Calculated properties

La$_{2}$SeF$_{2}$Cl$_{2}$ (R$\bar{3}$m, No. 166) (ε_[1$\bar{1}$00] = -1.2%, uniaxial) was studied in DD-r2SCANH+SOC, where its calculated band gap equals 4.5 eV.
NaIn$_{3}$P$_{2}$Te$_{2}$ (P$\bar{4}$m2, No. 115) (at the lattice parameters of AgIn$_{3}$P$_{2}$Te$_{2}$) was studied in r2SCAN meta-GGA, where its calculated band gap equals 1.1 eV.
Within r2SCAN meta-GGA, Rh$_{2}$MgIn (P4/mmm, No. 123) is found to have a lowest optical phonon at the zone centre (negative if imaginary) of 137.2 cm⁻¹.
Within WC, Cs$_{2}$Li$_{3}$I$_{5}$ (C2/m, No. 12) is found to have a hole mass (harmonic mean over directions) of 0.879 m_e.
Within DFT (PBEsol), Mn3PtN (P-4m2) is found to have a lattice constant a of 3.848 Å, a lattice constant c of 3.808 Å, a density of 11.01 g/cm³ and a mean distance to the nearest neighbour of 2.059 Å.
TaNbN$_{2}$ (P$\bar{6}$2m, No. 189) was studied in DFT (PBEsol), where its lowest optical phonon at the zone centre (negative if imaginary) equals 168.7 cm⁻¹.
MoGeO2 (R-3m) (-2% uniaxial strain along [11-20]) was studied in SevenNet-0 (machine-learned potential), where its energy relative to the unstrained cell equals 0.792 meV/atom and its uniaxial stress, positive in tension equals -0.965 GPa.
GaAl$_{5}$P$_{5}$As (Cm, No. 8) (+2% equibiaxial strain in (001)) was studied in HSE06 hybrid DFT, where its calculated band gap equals 2.1 eV.
Within PET-OMAD-S (machine-learned potential), CsAgAsCl$_{6}$ (C2, No. 5) (ε_[001] = +1%, uniaxial) (remark: without LO-TO splitting) is found to have a highest zone-center phonon frequency of 273 cm⁻¹.
Ga2AlP2As (Imm2) was studied in SevenNet-0 (machine-learned potential), where its shear modulus (Hill average) equals 32.00 GPa, its Young's modulus (Hill average) equals 83.98 GPa, its Poisson's ratio (Hill average) equals 0.312, its Vickers hardness (empirical estimate) equals 4.832 GPa, its longitudinal speed of sound in a polycrystal equals 5.512 km/s and its transverse speed of sound in a polycrystal equals 2.881 km/s.
Li$_{4}$AuNI$_{2}$ (Immm, No. 71) was studied in r2SCAN meta-GGA, where its mean electron effective mass equals 0.25 electron masses.
Within HSE06 hybrid DFT, Co$_{2}$HfSi$_{2}$ (I4/mmm, No. 139) (+1% equibiaxial strain in (110)) is found to have a calculated band gap of 0.0 eV.
As$_{2}$O$_{2}$Se (I4/mmm, No. 139) was studied in SevenNet-0 (machine-learned potential), where its lowest optical phonon at the zone centre (negative if imaginary) equals -108.1 cm⁻¹.
Within PET-OMat-S (machine-learned potential), ZrRhCuSi$_{2}$ (I$\bar{4}$m2, No. 119) is found to have a bulk modulus of 163 GPa.
Within DFT (PBEsol), BaSeI (Immm, No. 71) is found to have a volume of 39 Å³ per atom.
In3NAs2 (P3m1) (+3% uniaxial strain along [0001], other dimensions held) was studied in DFT (PBEsol) (remark: doubtful), where its resistivity from phonons at 300 K (in the basal plane) equals 67.64 μΩ cm, its resistivity from phonons at 300 K (along c) equals 162.7 μΩ cm, its electron-phonon coupling constant λ equals 0.167 and its electrons' mean free path at 300 K equals 11.05 nm.
Within rev-vdW-DF2, TiNbAlC (P$\bar{6}$m2, No. 187) is found to have a density of states within about 0.2 eV of the Fermi level of 0.343 states/eV per atom.
Within DFT (PBEsol), In3AlAs4 (I-42m) is found to have a shear modulus (Hill average) of 29.50 GPa, a Young's modulus (Hill average) of 75.98 GPa, an elastic constant C11 of 85.79 GPa, an elastic constant C12 of 46.70 GPa and an elastic constant C13 of 46.79 GPa.
Within r2SCAN meta-GGA, SiO$_{2}$ (I$\bar{4}$, No. 82) is found to have a mean electronic relative permittivity of 2.062, a long-wavelength refractive index (mean over directions) of 1.436 and a birefringence (extraordinary less ordinary index) of 0.002. Measurements on SiO2 (amorphous) find an electronic permittivity of 2.13 (293 K, square of refractive index). Measurements on SiO2 (quartz, P3121) find a refractive index of 1.553 (at 589.3 nm, 293 K) and a size of the birefringence of 0.009 (amethyst quartz).
Within PET-OMat-S+D3(BJ) (machine-learned potential), Bi3SbS3Te3 (Pm) is found to have a formation energy of -0.3 eV per atom.
Within HSE06 hybrid DFT, LiLuPtSn (F$\bar{4}$3m, No. 216) is found to have a calculated smallest direct gap of 1.626 eV.
Within PBEsol+DMFT, Mg$_{2}$Sc$_{2}$Ni (Fmmm, No. 69) is found to have a largest lasting moment of a d shell in the paramagnet of 0.062 μB, a largest instantaneous moment of a d shell of 1.018 μB and a mass enhancement of the quasiparticles of 1.070.
Within r2SCAN+D4, CuBC$_{4}$N$_{4}$ (P$\bar{4}$3m, No. 215) is found to have a lowest optical phonon at the zone centre (negative if imaginary) of 78.66 cm⁻¹, a mean electronic relative permittivity of 3.139, a long-wavelength refractive index (mean over directions) of 1.772 and a birefringence (extraordinary less ordinary index) of 0.000.
Within r2SCAN+D3(BJ), Ga$_{5}$N$_{3}$O$_{3}$ (Pmm2, No. 25) is found to have a formation energy of -1.3 eV per atom.
FePdCu$_{2}$ (P4mm, No. 99) (ε_[100] = -2%, uniaxial) was studied in MACE-MPA-0 (machine-learned potential), where its volume equals 13 Å³ per atom.
Within DFT (PBEsol), TbAgTe$_{2}$ (P$\bar{4}$2$_{1}$m, No. 113) (external pressure of 1.5 GPa) is found to have a lattice constant a of 6.889 Å, a lattice constant c of 9.270 Å, a density of 7.880 g/cm³, a mean distance to the nearest neighbour of 2.874 Å, a shortest distance from Ag to its first shell of neighbours of 2.849 Å and a longest distance from Ag to its first shell of neighbours of 2.852 Å.
In$_{5}$P$_{2}$As$_{3}$ (R3m, No. 160) was studied in PET-MAD-S 1.6 (machine-learned potential) (remark: without LO-TO splitting), where its highest zone-center phonon frequency equals 323 cm⁻¹.
Al$_{5}$Ge (Cmmm, No. 65) was studied in r2SCAN meta-GGA, where its density of states within about 0.2 eV of the Fermi level equals 0.381 states/eV per atom, its Drude plasma energy (mean over directions) equals 11.03 eV and its resistivity times mean free path, ρλ (mean over directions) equals 5.946 10⁻¹⁶ Ω m².
Within r2SCAN+D4, Cd$_{5}$ZnSeS$_{3}$Te$_{2}$ (Cm, No. 8) (-1% equibiaxial strain in (010)) is found to have an energy relative to the unstrained cell of 1.313 meV/atom and a mean in-plane stress, positive in tension of -0.751 GPa.
Within r2SCAN meta-GGA, rutile SnO2 (P42/mnm) (+1.5% shear strain between [001] and [110]) is found to have an energy relative to the unstrained cell of 0.861 meV/atom and a shear stress of 1.500 GPa.
Within DFT-LDA, PbGe$_{9}$ (Cm, No. 8) is found to have a density of states within about 0.2 eV of the Fermi level of 0.072 states/eV per atom.
Within mTASK, LiCaP (P$\bar{6}$m2, No. 187) is found to have a mean electron effective mass of 0.70 electron masses.